We ran DD-r²SCAN on magnesium incorporated on the zirconium sublattice (Mg_Zr) in monoclinic zirconium oxide (spin magnetic moments of 1 and 0 μB in charge states +1 and 0, respectively) (remark: the same atoms are lower as another defect; such values missed their lab check) and found that its effective harmonic phonon energy of the q = +1 potential energy curve in the +1/0 configuration coordinate diagram is 39 meV, its reorganisation energy λ for q = 0, starting at the q = +1 equilibrium geometry is 1.57 eV, its HR factor, q = 0, starting at the q = +1 geometry is 31, its effective harmonic phonon energy of the q = 0 potential energy curve in the +1/0 configuration coordinate diagram is 46 meV and its photoluminescence linewidth at 0 K for recombination of a conduction-band electron with the defect in charge state +1 is 0.65 eV.
We ran DFT-r2SCAN on manganese incorporated on the titanium sublattice (Mn_Ti) in anatase (titania) (spin magnetic moments of 2 and 3 μB in charge states +1 and 0, respectively) (remark: the same atoms are lower as another defect; the spin is unsure; may be a broken-symmetry spin state; such values missed their lab check) and found that its effective harmonic phonon energy of the q = +1 potential energy curve in the +1/0 configuration coordinate diagram is 33 meV, its reorganisation energy λ for q = 0, starting at the q = +1 equilibrium geometry is 1.00 eV, its HR factor, q = 0, starting at the q = +1 geometry is 19, its effective harmonic phonon energy of the q = 0 potential energy curve in the +1/0 configuration coordinate diagram is 45 meV and its photoluminescence linewidth at 0 K for recombination of a conduction-band electron with the defect in charge state +1 is 0.54 eV.
We ran DFT-HSE06 on Al on Si's site in 3C-SiC [F-43m] (net spin 1 μB at charge 0 and 0 μB at charge -1) (remark: such values missed their lab check) and found that its effective harmonic phonon energy of the q = 0 potential energy curve in the 0/-1 configuration coordinate diagram is 50 meV, its reorganisation energy λ for q = -1, starting at the q = 0 equilibrium geometry is 0.30 eV, its HR factor, q = -1, starting at the q = 0 geometry is 3.7, its effective harmonic phonon energy of the q = -1 potential energy curve in the 0/-1 configuration coordinate diagram is 72 meV and its photoluminescence linewidth at 0 K for recombination of a conduction-band electron with the defect in charge state 0 is 0.41 eV.
We ran DFT-r2SCAN on the hafnium–oxygen complex (Hf_In–O_i) in monoclinic IGZO (InGaZnO4) [P2/m] (cations ordered, In site, first shell of 6 O with mean distance 2.19 Å, m_tot = 1 μB at q = +2 and 0 μB at q = +1) (remark: one charge would lose its carrier to a band; such values missed their lab check) and found that its effective harmonic phonon energy of the q = +2 potential energy curve in the +2/+1 configuration coordinate diagram is 22 meV, its reorganisation energy λ for q = +1, starting at the q = +2 equilibrium geometry is 1.18 eV, its HR factor, q = +1, starting at the q = +2 geometry is 34, its effective harmonic phonon energy of the q = +1 potential energy curve in the +2/+1 configuration coordinate diagram is 31 meV and its photoluminescence linewidth at 0 K for recombination of a conduction-band electron with the defect in charge state +2 is 0.54 eV.
When the carbon–titanium complex (C_Si–Ti_Si) in β-silicon nitride (net magnetization 1 μB (q = +1), 0 μB (q = 0), metastable geometry for q = 0) is calculated with DFT-r2SCAN (remark: such values missed their lab check), the effective harmonic phonon energy of the q = +1 potential energy curve in the +1/0 configuration coordinate diagram is 54 meV, the reorganisation energy λ for q = 0, starting at the q = +1 equilibrium geometry is 0.87 eV, the HR factor, q = 0, starting at the q = +1 geometry is 13, the effective harmonic phonon energy of the q = 0 potential energy curve in the +1/0 configuration coordinate diagram is 59 meV and the photoluminescence linewidth at 0 K for recombination of a conduction-band electron with the defect in charge state +1 is 0.61 eV.
We ran HISS on fluorine incorporated on the arsenic sublattice (F_As) in gallium(III) arsenide (GaAs) (spin magnetic moments of 1 and 0 μB in charge states +1 and 0, respectively) (remark: one charge is never the lowest (negative U); it has rearranged away from the named sites; one vibration describes it poorly; such values missed their lab check) and found that its effective harmonic phonon energy of the q = +1 potential energy curve in the +1/0 configuration coordinate diagram is 11 meV, its HR factor, q = 0, starting at the q = +1 geometry is 57, its effective harmonic phonon energy of the q = 0 potential energy curve in the +1/0 configuration coordinate diagram is 15 meV and its photoluminescence linewidth at 0 K for recombination of a conduction-band electron with the defect in charge state +1 is 0.12 eV.
We ran DD-r²SCAN on nitrogen incorporated on the sulfur sublattice (N_S) in zinc blende ZnS [F-43m] (spin magnetic moments of 1 and 0 μB in charge states +2 and +1, respectively) (remark: it has rearranged away from the named sites; such values missed their lab check) and found that its effective harmonic phonon energy of the q = +2 potential energy curve in the +2/+1 configuration coordinate diagram is 14 meV, its reorganisation energy λ for q = +1, starting at the q = +2 equilibrium geometry is 1.05 eV, its HR factor, q = +1, starting at the q = +2 geometry is 41, its effective harmonic phonon energy of the q = +1 potential energy curve in the +2/+1 configuration coordinate diagram is 25 meV and its photoluminescence linewidth at 0 K for recombination of a conduction-band electron with the defect in charge state +2 is 0.21 eV.
When lithium incorporated on the beryllium sublattice (Li_Be) in wurtzite beryllia [P63mc] (spin magnetic moments of 2 and 1 μB in charge states +1 and 0, respectively) is calculated with DFT-r2SCAN (remark: one charge would lose its carrier to a band; depends on the cell's size; such values missed their lab check), the effective harmonic phonon energy of the q = +1 potential energy curve in the +1/0 configuration coordinate diagram is 59 meV, the reorganisation energy λ for q = 0, starting at the q = +1 equilibrium geometry is 0.39 eV, the HR factor, q = 0, starting at the q = +1 geometry is 3.2, the effective harmonic phonon energy of the q = 0 potential energy curve in the +1/0 configuration coordinate diagram is 52 meV and the photoluminescence linewidth at 0 K for recombination of a conduction-band electron with the defect in charge state +1 is 0.52 eV.
We ran DD-r²SCAN on iron incorporated on the hafnium sublattice (Fe_Hf) in zircon-type hafnium orthosilicate (net magnetization 7 μB (q = +1), 6 μB (q = 0), metastable geometry for q = +1) (remark: the spin is unsure; such values missed their lab check) and found that its effective harmonic phonon energy of the q = +1 potential energy curve in the +1/0 configuration coordinate diagram is 30 meV, its reorganisation energy λ for q = 0, starting at the q = +1 equilibrium geometry is 1.47 eV, its HR factor, q = 0, starting at the q = +1 geometry is 38, its effective harmonic phonon energy of the q = 0 potential energy curve in the +1/0 configuration coordinate diagram is 34 meV and its photoluminescence linewidth at 0 K for recombination of a conduction-band electron with the defect in charge state +1 is 0.59 eV.
We ran DD-r²SCAN on the aluminum–oxygen complex (Al_Si–O_i) in silicon (Si) (spin magnetic moments of 1 and 0 μB in charge states 0 and -1, respectively) (remark: one charge is never the lowest (negative U); such values missed their lab check) and found that its effective harmonic phonon energy of the q = 0 potential energy curve in the 0/-1 configuration coordinate diagram is 23 meV, its reorganisation energy λ for q = -1, starting at the q = 0 equilibrium geometry is 0.23 eV, its HR factor, q = -1, starting at the q = 0 geometry is 7.3, its effective harmonic phonon energy of the q = -1 potential energy curve in the 0/-1 configuration coordinate diagram is 32 meV and its photoluminescence linewidth at 0 K for recombination of a conduction-band electron with the defect in charge state 0 is 0.21 eV.
When the carbon–vacancy complex (C_Al–v_O) in alpha-aluminium oxide [R-3c] (net magnetization 1 μB (q = -2), 0 μB (q = -3), metastable geometry for q = -2) is calculated with HISS (remark: it has rearranged away from the named sites; the same atoms are lower as another defect; one charge is never the lowest (negative U); a lower electronic state was found; one vibration describes it poorly; such values missed their lab check), the effective harmonic phonon energy of the q = -2 potential energy curve in the -2/-3 configuration coordinate diagram is 38 meV, the HR factor, q = -3, starting at the q = -2 geometry is 100, the effective harmonic phonon energy of the q = -3 potential energy curve in the -2/-3 configuration coordinate diagram is 49 meV and the photoluminescence linewidth at 0 K for recombination of a conduction-band electron with the defect in charge state -2 is 0.63 eV.
When the aluminum–aluminum complex (Al_Hf–Al_Hf) in monoclinic hafnium dioxide (spin magnetic moments of 1 and 0 μB in charge states +1 and 0, respectively) is calculated with DFT-r2SCAN (remark: the same atoms are lower as another defect; such values missed their lab check), the effective harmonic phonon energy of the q = +1 potential energy curve in the +1/0 configuration coordinate diagram is 24 meV, the reorganisation energy λ for q = 0, starting at the q = +1 equilibrium geometry is 1.21 eV, the HR factor, q = 0, starting at the q = +1 geometry is 35, the effective harmonic phonon energy of the q = 0 potential energy curve in the +1/0 configuration coordinate diagram is 29 meV and the photoluminescence linewidth at 0 K for recombination of a conduction-band electron with the defect in charge state +1 is 0.56 eV.
When nickel incorporated on the lanthanum sublattice (Ni_La) in A-lanthanum(III) oxide (spin magnetic moments of 5 and 4 μB in charge states +2 and +1, respectively) is calculated with DFT-HSE06 (remark: the same atoms are lower as another defect; the spin is unsure; one vibration describes it poorly; such values missed their lab check), the effective harmonic phonon energy of the q = +2 potential energy curve in the +2/+1 configuration coordinate diagram is 15 meV, the HR factor, q = +1, starting at the q = +2 geometry is 54 and the effective harmonic phonon energy of the q = +1 potential energy curve in the +2/+1 configuration coordinate diagram is 19 meV.